According to PET-OMat-S (machine-learned potential), intermetallic Pt5CuZn4 (P4/mmm, tetragonal) (remark: without LO-TO splitting) has a top zone-centre optical mode of 213 1/cm.

According to GGA-PBEsol, Pd7PbAs2 (I4/mmm) (remark: without LO-TO splitting) has a top zone-centre optical mode of 227 1/cm.

At the PET-OMat-S (machine-learned potential) level, intermetallic RuNi5 (Cmmm, orthorhombic) (remark: without LO-TO splitting) shows a top zone-centre optical mode of 271 1/cm.

At the r²SCAN+rVV10 level, TiVS2Se2 (P-3m1, trigonal) (remark: without LO-TO splitting) shows a top zone-centre optical mode of 398 1/cm.

According to HSE06+D3(BJ), C23H11F5Se2S2 (P-1, triclinic) (remark: without LO-TO splitting) has a top zone-centre optical mode of 3287 1/cm.

At the rigid-ion Morse (force field) level, SrAl2ZrO6 (strontium aluminum zirconium oxide) (R32, rhombohedral) (remark: without LO-TO splitting) shows a top zone-centre optical mode of 903 1/cm.

At the PET-OMat-S (machine-learned potential) level, intermetallic Ba2IrCuAl4 (Amm2, orthorhombic) (remark: without LO-TO splitting) shows a top zone-centre optical mode of 323 1/cm.

According to r²SCAN, ordered Hg0.5Cd0.5S0.5Te0.5 (R3m, rhombohedral) (-1% biaxial strain in the (0001) plane) (remark: without LO-TO splitting) has a top zone-centre optical mode of 257 1/cm.

According to MACE-MPA-0 (machine-learned potential), Ba2GaNbO6 (barium gallium niobium oxide) (P4/mmm, tetragonal) (-1.6% uniaxial strain along [100]) (remark: without LO-TO splitting) has a top zone-centre optical mode of 645 1/cm.

According to MACE-MPA-0 (machine-learned potential), ordered Ga0.8Al0.2As (I-4, tetragonal) (+0.5% biaxial strain in the (001) plane) (remark: without LO-TO splitting) has a top zone-centre optical mode of 323 1/cm.

According to SevenNet-0 (machine-learned potential), intermetallic Co5PtCu (I4mm, tetragonal) (remark: without LO-TO splitting) has a top zone-centre optical mode of 260 1/cm.

According to PET-OMat-S (machine-learned potential), Mo3MnAl2C2 (P3m1) (remark: without LO-TO splitting) has a top zone-centre optical mode of 620 1/cm.

At the PET-OMAD-S+D3(BJ) (machine-learned potential) level, C17H22B10 (P-1, triclinic) (at 0.5 GPa) (remark: without LO-TO splitting) shows a top zone-centre optical mode of 3123 1/cm.

At the SevenNet-0 (machine-learned potential) level, intermetallic FeCo2Pd5 (Cmmm, orthorhombic) (remark: without LO-TO splitting) shows a top zone-centre optical mode of 192 1/cm.

According to PET-MAD-S 1.6 (machine-learned potential), Au4AgSb (gold silver antimonide) (C2/m, monoclinic) (remark: doubtful: it relaxed to a cell whose proportions differ from the given one's by over 8%; without LO-TO splitting) has a top zone-centre optical mode of 128 1/cm.

At the MACE-MPA-0 (machine-learned potential) level, PbHg5Se6 (lead mercury selenide) (C2/m, monoclinic) (remark: without LO-TO splitting) shows a top zone-centre optical mode of 182 1/cm.

According to GGA-PBEsol, SnSiSe (P4/nmm, tetragonal) (remark: without LO-TO splitting) has a top zone-centre optical mode of 254 1/cm.

According to r²SCAN, Cr3Te4 (chromium telluride) (R-3, rhombohedral) (remark: without LO-TO splitting) has a top zone-centre optical mode of 308 1/cm.

At the PET-OMat-S (machine-learned potential) level, K2InBr4Cl (I4mm, tetragonal) (remark: without LO-TO splitting) shows a top zone-centre optical mode of 302 1/cm.

According to PET-OMAD-S (machine-learned potential), Na2ZnSnSSe3 (Cm, monoclinic) (remark: without LO-TO splitting) has a top zone-centre optical mode of 301 1/cm.

At the r²SCAN+rVV10 level, TiSCl (C2/m) (remark: without LO-TO splitting) shows a top zone-centre optical mode of 423 1/cm.

At the SevenNet-0 (machine-learned potential) level, intermetallic CrIr2 (Cmcm, orthorhombic) (remark: without LO-TO splitting) shows a top zone-centre optical mode of 225 1/cm.

According to PET-OMat-S (machine-learned potential), YInMn2O7 (yttrium indium manganese oxide) (Imma, orthorhombic) (remark: without LO-TO splitting) has a top zone-centre optical mode of 673 1/cm.

According to PET-OMat-S (machine-learned potential), ordered Hg0.5Mg0.5Se0.5Te0.5 (P-4m2, tetragonal) (remark: without LO-TO splitting) has a top zone-centre optical mode of 276 1/cm.

According to HSE06+D3, PbZnTe2 (lead zinc telluride) (R3m, rhombohedral) (-1% biaxial strain in the (0001) plane) (remark: without LO-TO splitting) has a top zone-centre optical mode of 216 1/cm.

At the GGA-PBEsol level, Li2CdSi (F-43m) (remark: without LO-TO splitting) shows a top zone-centre optical mode of 347 1/cm.

At the optPBE-vdW level, ZnAlNSe (R3m, rhombohedral) (remark: without LO-TO splitting) shows a top zone-centre optical mode of 505 1/cm.

At the PET-OMat-S (machine-learned potential) level, intermetallic Co2Ni3Al4 (Pmmm, orthorhombic) (remark: without LO-TO splitting) shows a top zone-centre optical mode of 397 1/cm.

According to GGA-PBEsol, Ti6Al2O (titanium aluminum oxide) (P-3m1, trigonal) (remark: without LO-TO splitting) has a top zone-centre optical mode of 493 1/cm.

At the PET-OMat-S (machine-learned potential) level, BaYCu2Ge2 (barium yttrium copper germanide) (P-3m1, trigonal) (remark: without LO-TO splitting) shows a top zone-centre optical mode of 193 1/cm.

According to GGA-PBEsol, BaCuGa2 (Cmcm) (remark: without LO-TO splitting) has a top zone-centre optical mode of 212 1/cm.

At the GGA-PBEsol level, YAlCO (P63mc, hexagonal) (remark: without LO-TO splitting) shows a top zone-centre optical mode of 773 1/cm.